Within DFT-r2SCAN, Sr3SnRuO7 in I4mm is found to have a density ρ of 6.03 g/cm³, an energy relative to competing phases of 32 meV atom⁻¹, an E_coh per atom of 5.28 eV per atom and an electronic DOS g(EF) of 0.18 per eV per atom.
YBiTe3 in R3m was studied in DFT-PBE, where its density ρ equals 6.27 g/cm³, its energy relative to competing phases equals 27 meV atom⁻¹ and its E_coh per atom equals 3.61 eV per atom. Experiment gives YBiTe3 (Bi2Te2S type, R-3m) a density of 6.78 g/cm³ (directly measured density).
Within DFT-r2SCAN, MnV2O7 in C2 is found to have a density ρ of 3.60 g/cm³, an energy relative to competing phases of 27 meV atom⁻¹ and an E_coh per atom of 5.55 eV per atom.
Within r2SCAN+rVV10, Ca5Ga2As6 in Pbam is found to have a magnetization M of 0.00 Bohr magnetons per atom.
Within HSE06+D3, HfSnSe2S in Pmn21 is found to have a ΔEf of -1.18 eV per atom.
Within DFT-HSE06, Rb2PtAs2 in Pnma is found to have a computed band gap of 1.81 eV.
ScB2N3 in Cmc21 was studied in DFT-r2SCAN, where its density ρ equals 3.45 g/cm³ and its E_coh per atom equals 6.45 eV per atom.
YPt5 in F-43m was studied in DFT-r2SCAN, where its ΔEf equals -0.67 eV per atom.
CsCl-type YbIr was studied in DFT-PBE, where its modulus of rigidity (G) equals 35.3 GPa and its elastic modulus equals 96 GPa.
ScCuBeP2 in P3m1 was studied in DFT-r2SCAN, where its modulus of rigidity (G) equals 65 GPa and its elastic modulus equals 163 GPa.
Within vdW-DF-cx, Sr2ZrN2 in P-3m1 is found to have a density ρ of 5.10 g/cm³, an energy relative to competing phases of 86 meV atom⁻¹ and an electronic DOS g(EF) of 0.35 per eV per atom.
rubidium orthovanadate in Pmn21 was studied in DFT-HSE06, where its computed Eg^dir equals 4.78 eV.
Within r2SCAN+U, Pb5Mn3O12 in R3 is found to have a magnetization M of 0.15 Bohr magnetons per atom.
Li3Fe3Te2O12 in P1 was studied in DFT-r2SCAN, where its computed band gap equals 1.76 eV.
Within DFT-r2SCAN, K2NaScSb2 in Ibam is found to have a volume per atom of 34.9 Å3/atom.
Within DFT-r2SCAN, ThNi9Si4 in Ima2 is found to have a volume per atom of 12.3 Å3/atom.
Within DFT-HSE06, MgIn2S4 in I-4 is found to have a computed Eg^dir of 3.03 eV.
Within DFT-r2SCAN, Zr2Cr3B14 in P-6m2 is found to have a maximum atomic magnetic moment μ_max of 1.04 μB, a magnetization of 0.00 T, a magnitude of the spin polarisation of the Fermi-level density of states of 0.0 % and an energy of the lowest non-ferromagnetic order relative to the ferromagnetic state of -40 meV per magnetic atom.
Within DFT-PBE, Ca4Eu2Mg3 in I4/mcm is found to have an energy relative to competing phases of 42 meV atom⁻¹.
LaScSe3 in Pnma was studied in DFT-r2SCAN, where its density ρ equals 5.38 g/cm³, its energy relative to competing phases equals -10 meV atom⁻¹ and its E_coh per atom equals 5.29 eV per atom.
Within r2SCAN+rVV10, Co(OH)2 in Cmc21 is found to have a density ρ of 4.00 g/cm³, an energy relative to competing phases of 63 meV atom⁻¹ and an E_coh per atom of 4.14 eV per atom. When Co(OH)2 (β, C6 type, P-3m1) is measured, the density is 3.81 g/cm³.
MnNiGe in F-43m was studied in DFT-r2SCAN, where its density ρ equals 7.12 g/cm³, its E_coh per atom equals 4.17 eV per atom and its electronic DOS g(EF) equals 0.491 per eV per atom.
Within rev-vdW-DF2, LiBC in P63/mmc is found to have a ΔEf of -0.43 eV per atom.
Within DFT-r2SCAN, LaCoNiSi2 in I-4m2 is found to have a ΔEf of -0.73 eV per atom.